DFT results

Ag2Au5 (space group C2/c) / DFT-HSE06 (remark: doubtful: it includes the strain energy of another functional's geometry) / formation energy -0.03 eV per atom
Cu6YGe2 (space group P4/mmm), H_{i} (q = 0), 36-atom cell / DFT-HSE06 / density of states within about 0.4 eV of the Fermi level 0.234 states/eV per atom
HfGa2-type Al2Ti, Zn_{Ti}, 1 in 8 / DFT-PBEsol / lattice constant a 3.935 Å / lattice constant c 24.16 Å / mean distance from the doped site to its 12 nearest neighbours 2.814 Å / change in volume per atom 0.212 %
TiNi8 (space group I4/mmm), (100) surface, 11.1 Å film / DFT-PBEsol / density of states within about 0.2 eV of the Fermi level 1.462 states/eV per atom / spin polarisation near the Fermi level -54.77 % / largest spin moment on one atom 0.657 μB
Al2Zn2Mg(100) surface (space group I4/mmm), 11.6 Å film / HSEsol (remark: doubtful: it includes the strain energy of another functional's geometry) / surface energy 1.16 J/m²
antifluorite Mg2Si(111) surface, 11.0 Å film / DFT (LDA) / theoretical smallest direct gap 1.261 eV [measured: bulk Mg2Si (Fm-3m): smallest direct gap = 2.17 eV]
Co2Rh7(0001) surface (space group P-31m), 12.8 Å film / r2SCAN+rVV10 (remark: not the ground state) / surface energy 2.14 J/m²
InAu5Ca4 (space group P4/mmm), V_{In} (q = 0), 40-atom cell, from the pure elements / DFT-HSE06 (remark: doubtful: it includes the strain energy of another functional's geometry) / formation energy 0.58 eV
Nb2Zr2CN (space group P4mm) / DFT-HSE06 / elastic constant C33 316.5 GPa / elastic constant C44 77.97 GPa / Poisson's ratio (Hill average) 0.291
InIr4Y5 (space group P4/mmm), V_{Ir} (q = 0) (13-fold site), 40-atom cell, from the pure elements / DFT-r2SCAN / formation energy 1.58 eV
HfZrTi6Pd8In4Sb4 (space group C2) / DFT-r2SCAN / hole mass (harmonic mean over directions) 0.838 m_e / energy of mixing from ZrTi3Pd4In2Sb2 and HfTi3Pd4In2Sb2 in the C2 structure -0.002 meV/atom
RuOsTa6 (space group P4/mmm) / PET-OMat-S (machine-learned potential) / energy of mixing from Ta3Ru and Ta3Os in the P4/mmm structure -1.859 meV/atom
VInO4 (space group Cmcm), Ir_{In}, 1 in 6 / DFT-HSE06 / substitution energy 2.76 eV
PbAl7Ir4Ta4 (space group C2/m), far pair / DFT-HSE06 / density of states within about 0.4 eV of the Fermi level 0.258 states/eV per atom
Hf6C5O (space group C2/m), (010) surface, 4.9 Å film / r2SCAN+D3(BJ)-ATM / work function 3.85 eV
C15 NbCo2 (space group Fd-3m), Lu substituting for Nb, 1 in 8 / SevenNet-l3i5 (machine-learned potential) / substitution energy -0.29 eV
Cd8O2SeS5 (space group Pm) / SevenNet-l3i5+D3(BJ) (machine-learned potential) / shear modulus (Hill average) 13.88 GPa / Young's modulus (Hill average) 38.85 GPa / highest zone-centre vibration of the computed cell 385.3 cm⁻¹ / energy of mixing from Cd4OS3 and Cd4OSe3 in the Pmn21 structure -0.201 meV/atom / Poisson's ratio (Hill average) 0.399 / longitudinal speed of sound in a polycrystal 3.970 km/s
SrCsBr3 (space group R3c) / SCAN+rVV10 (remark: doubtful: it includes the strain energy of another functional's geometry) / formation energy -2.43 eV per atom
In3AsSb2(010) surface (space group Cmc21), 9.3 Å film / OFR2 / density of states within about 0.2 eV of the Fermi level 0.356 states/eV per atom
Ag2PdSc3 (space group P4/mmm) / DFT-HSE06 / density of states within about 0.4 eV of the Fermi level 0.589 states/eV per atom
Ga2PdBa2(010) surface (space group C2/m), 8.6 Å film / DFT (LDA) / density of states within about 0.2 eV of the Fermi level 0.830 states/eV per atom
FeCo2Si (space group Fm-3m), Bi_{Fe}, 25% Bi / mTASK / density of states within about 0.4 eV of the Fermi level 0.215 states/eV per atom / spin polarisation near the Fermi level 13.64 % / net spin moment of the cell 20.94 μB / largest spin moment on one atom 3.283 μB
Cd3Mg2Se2Te3(010) surface (space group Cm), 8.9 Å film / DFT-HSE06 / mean distance to the nearest neighbour 2.636 Å / distance between the film's outermost nuclei 7.429 Å / shortest distance between two atoms 2.515 Å
NbN (space group P-62m), neutral Nb vacancy (3-fold site), 36-atom cell, N-rich / mBEEF (remark: doubtful: it includes the strain energy of another functional's geometry) / formation energy 2.22 eV
Cs2SO3 (space group P-3m1) / Hartree-Fock / theoretical band gap 12.48 eV
Sr3SiO (space group Imma) / vdW-DF / formation energy -1.57 eV per atom
GeSiN2O (space group Pmm2), neutral Si-on-Ge antisite, 40-atom cell, from the pure elements / SCAN (remark: doubtful: it includes the strain energy of another functional's geometry) / formation energy -3.03 eV
InAl5P2As4 (space group P1), S substituting for As (site 1 of 4), 1 in 8 / DFT-HSE06 / theoretical widest gap near the Fermi level 2.017 eV / theoretical gap between filled and empty levels 0.000 eV
LaBa3O4(010) surface (space group Pmn21), 7.6 Å film / DFT-PBEsol / work function 2.60 eV
RhZrMg2 (space group P4mm) / PET-MAD-S 1.6 (machine-learned potential) (remark: doubtful: it relaxed to a cell whose proportions differ from the given one's by over 8%) / shear modulus (Hill average) 31.62 GPa / Young's modulus (Hill average) 81.61 GPa / elastic constant C11 104.9 GPa / elastic constant C12 60.70 GPa / elastic constant C13 52.46 GPa / elastic constant C33 67.23 GPa
Zn2Pd3Ti(101) surface (space group P4/mmm), 11.0 Å film / DFT-PBEsol / surface energy 1.93 J/m²
RhV2C(11-20) surface (space group P63/mmc), 7.1 Å film / DFT-r2SCAN / density of states within about 0.2 eV of the Fermi level 0.830 states/eV per atom